First-principles data

r²SCAN predicts that Mn on Ga's site in ZnInGaO4 [R3m] (ordered model, neutral, 4 unpaired electrons) has a distance between Mn and its 2 nearest O neighbours of 1.91 Å, a Mn–O bond-stretching force constant (2 nearest O neighbours) of 7.6 eV/Å², an interatomic distance r(Mn–O) to the 3rd through 5th closest O atoms of 1.97 Å and a Mn–O stretching force constant for the 3rd to 5th nearest O atoms of 5.0 eV/Å².